Computed values

formula; theory; remark; migration barrier of the pair of substitutional F and a vacancy on Ir sites (along [001]) [eV]; migration barrier of the pair of substitutional F and a vacancy on Ir sites (along [1-20]) [eV]; migration barrier of the interstitial F (along [001]) [eV]; migration barrier of the interstitial F (along [1-20]) [eV]
F diffusion along the Σ5 (210)[001] symmetric tilt grain boundary in fcc Ir; RPBE; the same calculation in r2SCAN missed its lab check; 1.68; 1.99; 0.95; 1.07